DFT results

tetragonal ordered Pt$_{2}$Ge$_{0.5}$Si$_{0.5}$ (P4/mmm, No. 123) / PET-OMat-S (machine-learned potential) / Voigt–Reuss–Hill shear modulus: 56.26 GPa / VRH Young's modulus: 153.0 GPa / elastic modulus C$_{11}$: 253.9 GPa / elastic modulus C$_{12}$: 193.1 GPa / elastic modulus C$_{13}$: 136.9 GPa / elastic modulus C$_{33}$: 219.3 GPa
monoclinic ordered Sc$_{2}$S$_{0.5}$Se$_{2.5}$ (C2/m, No. 12) / PET-OMAD-S (machine-learned potential) / Voigt–Reuss–Hill shear modulus: 28.68 GPa / VRH Young's modulus: 70.63 GPa / polycrystalline Poisson's ratio ν (Hill average): 0.231 / aggregate compressional wave velocity V$_{P}$: 4.296 km/s / polycrystalline transverse sound velocity: 2.540 km/s / Θ$_{D}$ (elastic): 296.0 K
monoclinic PbZn$_{4}$GeO$_{8}$ (C2/m, No. 12) / SevenNet-l3i5+D3(BJ) (machine-learned potential) / Voigt–Reuss–Hill shear modulus: 50.89 GPa / VRH Young's modulus: 136.5 GPa / polycrystalline Poisson's ratio ν (Hill average): 0.342 / aggregate compressional wave velocity V$_{P}$: 5.566 km/s / polycrystalline transverse sound velocity: 2.731 km/s / Θ$_{D}$ (elastic): 402.9 K
CsMnBiCl6 (P312) / PET-OMat-S (machine-learned potential) / Voigt–Reuss–Hill shear modulus: 5.82 GPa / VRH Young's modulus: 15.36 GPa / elastic modulus C$_{11}$: 27.64 GPa / elastic modulus C$_{12}$: 15.04 GPa / elastic modulus C$_{13}$: 7.34 GPa / elastic modulus C$_{33}$: 18.28 GPa
InCu3Se2 (C2/m) / MACE-MPA-0 (machine-learned potential) / Voigt–Reuss–Hill shear modulus: 14.54 GPa / VRH Young's modulus: 37.69 GPa / polycrystalline Poisson's ratio ν (Hill average): 0.296 / aggregate compressional wave velocity V$_{P}$: 2.786 km/s / polycrystalline transverse sound velocity: 1.501 km/s / Θ$_{D}$ (elastic): 184.2 K
tetragonal CuIr$_{5}$ (P4/mmm, No. 123) / SevenNet-l3i5 (machine-learned potential) / Voigt–Reuss–Hill shear modulus: 101.9 GPa / VRH Young's modulus: 275.0 GPa / elastic modulus C$_{11}$: 471.5 GPa / elastic modulus C$_{12}$: 198.2 GPa / elastic modulus C$_{13}$: 263.0 GPa / elastic modulus C$_{33}$: 355.9 GPa
monoclinic Ni$_{3}$Co$_{4}$Cu (C2/m, No. 12) / SevenNet-l3i5 (machine-learned potential) / Voigt–Reuss–Hill shear modulus: 92.44 GPa / VRH Young's modulus: 242.8 GPa / polycrystalline Poisson's ratio ν (Hill average): 0.314 / aggregate compressional wave velocity V$_{P}$: 6.125 km/s / polycrystalline transverse sound velocity: 3.192 km/s / Θ$_{D}$ (elastic): 479.9 K
Sb2AsTe (R-3m) / PET-OMat-S (machine-learned potential) / Voigt–Reuss–Hill shear modulus: 16.03 GPa / VRH Young's modulus: 44.44 GPa / elastic modulus C$_{11}$: 90.89 GPa / elastic modulus C$_{12}$: 57.84 GPa / elastic modulus C$_{13}$: 58.04 GPa / elastic modulus C$_{33}$: 66.48 GPa
orthorhombic Ni$_{3}$GeSi$_{2}$ (Pmm2, No. 25) / PET-OMat-S (machine-learned potential) (remark: doubtful) / Voigt–Reuss–Hill shear modulus: 47.79 GPa / VRH Young's modulus: 130.3 GPa / polycrystalline Poisson's ratio ν (Hill average): 0.364 / aggregate compressional wave velocity V$_{P}$: 5.662 km/s / polycrystalline transverse sound velocity: 2.621 km/s / Θ$_{D}$ (elastic): 382.6 K
tetragonal ordered GeTe$_{0.5}$Se$_{0.5}$ (P4/mmm, No. 123) / rev-vdW-DF2 / Voigt–Reuss–Hill shear modulus: 42.73 GPa / VRH Young's modulus: 101.4 GPa / elastic modulus C$_{11}$: 110.0 GPa / elastic modulus C$_{12}$: 53.31 GPa / elastic modulus C$_{13}$: -0.31 GPa / elastic modulus C$_{33}$: 159.7 GPa
hexagonal PdVS$_{2}$ (P$\bar{6}$m2, No. 187) / MACE-MPA-0 (machine-learned potential) / Voigt–Reuss–Hill shear modulus: 27.27 GPa / VRH Young's modulus: 74.45 GPa / elastic modulus C$_{11}$: 108.2 GPa / elastic modulus C$_{12}$: 50.68 GPa / elastic modulus C$_{13}$: 65.09 GPa / elastic modulus C$_{33}$: 367.5 GPa
trigonal FeAcO$_{6}$I (P312, No. 149) / SevenNet-0 (machine-learned potential) / Voigt–Reuss–Hill shear modulus: 38.60 GPa / VRH Young's modulus: 103.1 GPa / elastic modulus C$_{11}$: 169.5 GPa / elastic modulus C$_{12}$: 96.91 GPa / elastic modulus C$_{13}$: 71.98 GPa / elastic modulus C$_{33}$: 134.7 GPa
tetragonal ordered Cd$_{0.5}$Hg$_{0.5}$Se (P4/mmm, No. 123) / MACE-MPA-0 (machine-learned potential) / Voigt–Reuss–Hill shear modulus: 20.94 GPa / VRH Young's modulus: 55.46 GPa / elastic modulus C$_{11}$: 81.12 GPa / elastic modulus C$_{12}$: 40.65 GPa / elastic modulus C$_{13}$: 37.08 GPa / elastic modulus C$_{33}$: 82.00 GPa
tetragonal ordered In$_{0.6}$Ga$_{0.4}$N (I$\bar{4}$m2, No. 119) / MACE-MPA-0 (machine-learned potential) / Voigt–Reuss–Hill shear modulus: 56.82 GPa / VRH Young's modulus: 147.6 GPa / elastic modulus C$_{11}$: 217.2 GPa / elastic modulus C$_{12}$: 46.38 GPa / elastic modulus C$_{13}$: 100.4 GPa / elastic modulus C$_{33}$: 171.5 GPa
LiIn2AsS2 (I-4m2) / PET-MAD-S 1.6+D3(BJ) (machine-learned potential) / Voigt–Reuss–Hill shear modulus: 22.50 GPa / VRH Young's modulus: 58.23 GPa / elastic modulus C$_{11}$: 93.93 GPa / elastic modulus C$_{12}$: 22.83 GPa / elastic modulus C$_{13}$: 36.36 GPa / elastic modulus C$_{33}$: 53.72 GPa
tetragonal NbCs$_{3}$O$_{8}$ (I$\bar{4}$2m, No. 121) / PBEsol / Voigt–Reuss–Hill shear modulus: 11.59 GPa / VRH Young's modulus: 30.76 GPa / elastic modulus C$_{11}$: 63.73 GPa / elastic modulus C$_{12}$: 22.36 GPa / elastic modulus C$_{13}$: 15.65 GPa
rhombohedral Mg$_{7}$Se$_{5}$Te$_{2}$ (R3m, No. 160) / MACE-MPA-0 (machine-learned potential) / Voigt–Reuss–Hill shear modulus: 16.40 GPa / VRH Young's modulus: 43.98 GPa / elastic modulus C$_{11}$: 71.50 GPa / elastic modulus C$_{12}$: 33.52 GPa / elastic modulus C$_{13}$: 30.77 GPa / elastic modulus C$_{33}$: 80.89 GPa
V5W2 (I4/mmm) / PET-OMat-S (machine-learned potential) / Voigt–Reuss–Hill shear modulus: 30.63 GPa / VRH Young's modulus: 87.47 GPa / elastic modulus C$_{11}$: 302.2 GPa / elastic modulus C$_{12}$: 149.2 GPa / elastic modulus C$_{13}$: 154.4 GPa / elastic modulus C$_{33}$: 294.1 GPa
monoclinic AlGaHg$_{2}$Cl$_{4}$ (Cm, No. 8) / PET-OMat-S (machine-learned potential) / Voigt–Reuss–Hill shear modulus: 1.93 GPa / VRH Young's modulus: 4.96 GPa / polycrystalline Poisson's ratio ν (Hill average): 0.282 / aggregate compressional wave velocity V$_{P}$: 1.286 km/s / polycrystalline transverse sound velocity: 0.708 km/s / Θ$_{D}$ (elastic): 72.24 K
L12 GaFe$_{3}$ / SevenNet-0 (machine-learned potential) / Voigt–Reuss–Hill shear modulus: 58.90 GPa / VRH Young's modulus: 159.5 GPa / elastic modulus C$_{11}$: 222.7 GPa / elastic modulus C$_{12}$: 161.9 GPa / elastic modulus C$_{44}$: 91.54 GPa / polycrystalline Poisson's ratio ν (Hill average): 0.354
orthorhombic Fe$_{3}$C$_{2}$ (Cmcm, No. 63) / SevenNet-l3i5 (machine-learned potential) / Voigt–Reuss–Hill shear modulus: 88.69 GPa / VRH Young's modulus: 240.9 GPa / polycrystalline Poisson's ratio ν (Hill average): 0.358 / aggregate compressional wave velocity V$_{P}$: 7.370 km/s / polycrystalline transverse sound velocity: 3.464 km/s / Θ$_{D}$ (elastic): 566.4 K
Mg2AgO6I (R3), R3 order with 88% unlike pairs / SevenNet-0 (machine-learned potential) / Voigt–Reuss–Hill shear modulus: 34.41 GPa / VRH Young's modulus: 92.66 GPa / elastic modulus C$_{11}$: 193.3 GPa / elastic modulus C$_{12}$: 91.35 GPa / elastic modulus C$_{13}$: 54.92 GPa / elastic modulus C$_{33}$: 140.2 GPa
tetragonal Ag$_{12}$Mn$_{3}$Sc (P4/mmm, No. 123) / MACE-MPA-0 (machine-learned potential) (remark: not the ground state) / Voigt–Reuss–Hill shear modulus: 25.14 GPa / VRH Young's modulus: 68.46 GPa / elastic modulus C$_{11}$: 98.43 GPa / elastic modulus C$_{12}$: 71.79 GPa / elastic modulus C$_{13}$: 75.68 GPa / elastic modulus C$_{33}$: 99.32 GPa
orthorhombic PtCdSi (Pnma, No. 62) / MACE-MPA-0 (machine-learned potential) (remark: doubtful: it relaxed to a cell whose proportions differ from the given one's by over 8%) / Voigt–Reuss–Hill shear modulus: 29.29 GPa / VRH Young's modulus: 81.22 GPa / polycrystalline Poisson's ratio ν (Hill average): 0.387 / aggregate compressional wave velocity V$_{P}$: 3.825 km/s / polycrystalline transverse sound velocity: 1.645 km/s / Θ$_{D}$ (elastic): 214.5 K
trigonal AlAu$_{6}$La$_{2}$ (P$\bar{3}$m1, No. 164) / MACE-MPA-0 (machine-learned potential) / Voigt–Reuss–Hill shear modulus: 14.80 GPa / VRH Young's modulus: 41.86 GPa / elastic modulus C$_{11}$: 99.93 GPa / elastic modulus C$_{12}$: 63.14 GPa / elastic modulus C$_{13}$: 74.15 GPa / elastic modulus C$_{33}$: 112.3 GPa
triclinic Ga$_{3}$ScLa$_{4}$O$_{12}$ (P$\bar{1}$, No. 2), at the lattice parameters of La$_{4}$AlGa$_{3}$O$_{12}$ / PBEsol / Voigt–Reuss–Hill shear modulus: 89.24 GPa / VRH Young's modulus: 234.8 GPa / polycrystalline Poisson's ratio ν (Hill average): 0.316 / aggregate compressional wave velocity V$_{P}$: 6.763 km/s / polycrystalline transverse sound velocity: 3.511 km/s
MoWAl10 (P312) / EAM (force field) / Voigt–Reuss–Hill shear modulus: 20.60 GPa / VRH Young's modulus: 56.21 GPa / elastic modulus C$_{11}$: 106.7 GPa / elastic modulus C$_{12}$: 60.77 GPa / elastic modulus C$_{13}$: 45.20 GPa / elastic modulus C$_{33}$: 106.8 GPa
Zr2Ge (P4/nmm) / PET-MAD-S 1.6 (machine-learned potential) / Voigt–Reuss–Hill shear modulus: 39.45 GPa / VRH Young's modulus: 105.3 GPa / elastic modulus C$_{11}$: 124.8 GPa / elastic modulus C$_{12}$: 100.1 GPa / elastic modulus C$_{13}$: 75.00 GPa / elastic modulus C$_{33}$: 213.8 GPa
Ga8Se5S3 (P3m1) / MACE-MPA-0+D3(BJ) (machine-learned potential) / Voigt–Reuss–Hill shear modulus: 22.01 GPa / VRH Young's modulus: 55.43 GPa / elastic modulus C$_{11}$: 101.4 GPa / elastic modulus C$_{12}$: 31.75 GPa / elastic modulus C$_{13}$: 14.04 GPa / elastic modulus C$_{33}$: 49.85 GPa
orthorhombic AlTi$_{5}$ZrSb$_{2}$ (Amm2, No. 38) / PET-OMAD-S (machine-learned potential) / Voigt–Reuss–Hill shear modulus: 45.01 GPa / VRH Young's modulus: 118.9 GPa / polycrystalline Poisson's ratio ν (Hill average): 0.321 / aggregate compressional wave velocity V$_{P}$: 5.340 km/s / polycrystalline transverse sound velocity: 2.742 km/s / Θ$_{D}$ (elastic): 345.5 K
monoclinic CdTi$_{2}$Br$_{4}$ (C2/m, No. 12) / SOGGA / Voigt–Reuss–Hill shear modulus: 10.96 GPa / VRH Young's modulus: 27.08 GPa / polycrystalline Poisson's ratio ν (Hill average): 0.236 / aggregate compressional wave velocity V$_{P}$: 2.606 km/s / polycrystalline transverse sound velocity: 1.532 km/s / Θ$_{D}$ (elastic): 168.9 K
tetragonal ZnRhMg$_{5}$ (P4/mmm, No. 123) / PET-OMAD-S (machine-learned potential) / Voigt–Reuss–Hill shear modulus: 26.43 GPa / VRH Young's modulus: 67.85 GPa / elastic modulus C$_{11}$: 96.65 GPa / elastic modulus C$_{12}$: 20.90 GPa / elastic modulus C$_{13}$: 42.70 GPa / elastic modulus C$_{33}$: 65.00 GPa